Simulation summary

Task: estimate the PET-OMAD-S (machine-learned potential) result for Bi2GaAu (P4/mmm).
Answer: elastic constant C44 12.93 GPa, Poisson's ratio (Hill average) 0.445, longitudinal speed of sound in a polycrystal 2.625 km/s, transverse speed of sound in a polycrystal 0.828 km/s and elastic Debye temperature 97.49 K

Q: What does PET-OMat-S (machine-learned potential) give for L12 Ni3Mn (Pm-3m)?
A: The bulk modulus is 178 GPa.

Task: estimate the DFT-PBE result for ordered Mg0.6Zn0.4S (Immm) (-3% axial strain in the [010] direction) (remark: doubtful).
Answer: hole mass (harmonic mean over directions) 0.687 m_e

Q: What does DFT-r2SCAN give for Cs2AuYI6 (P4/mmm)?
A: The density is 4.754 g/cm³, the mean distance to the nearest neighbour is 3.171 Å, the lattice constant a is 5.942 Å, the lattice constant c is 12.99 Å and the mean distance from the Y site to its 6 nearest neighbours is 2.975 Å.

Q: What does PET-OMat-S (machine-learned potential) give for Ge3C5 (P-43m)?
A: The Vickers hardness (empirical estimate) is 28.00 GPa, the longitudinal speed of sound in a polycrystal is 8.972 km/s, the transverse speed of sound in a polycrystal is 5.767 km/s and the elastic Debye temperature is 865.2 K.

Q: What does DFT-PBEsol give for MnFe2Ni9 (P4/mmm) (-0.5% biaxial strain in the (001) plane)?
A: The volume is 10.6 Å³/atom.

Q: What does HSE06@PBE give for Sn2S3O12 (R-3) (biaxial ε∥ = -3%, (0001) plane)?
A: The theoretical band gap is 4.41 eV.

Task: estimate the DFT-PBE result for WVO4 (Cmmm) (+1% uniaxial strain along [010]).
Answer: volume 10.9 Å³/atom

Q: What does DFT-PBE give for alpha-LiFeO2-type lithium indium oxide ((001) in-plane biaxial strain of +2.4%, no out-of-plane cell relaxation)?
A: The energy relative to the unstrained cell is 10.66 meV/atom and the mean in-plane stress, positive in tension is 6.208 GPa.

Task: estimate the PBEsol0 result for Sc2Ge2Se2S3 (P3m1) (biaxial ε∥ = -0.5%, (0001) plane).
Answer: theoretical band gap 1.98 eV

Q: What does DFT-PBE give for ZrCuLiS3 (Cmcm) (biaxial ε∥ = +2.25%, (001) plane)?
A: The longest distance from S to its first shell of neighbours is 2.338 Å and the strain normal to the (001) plane is -0.603 %.

Q: What does LAK give for AlGa3N4 (P-43m)?
A: The volume is 11.4 Å³/atom.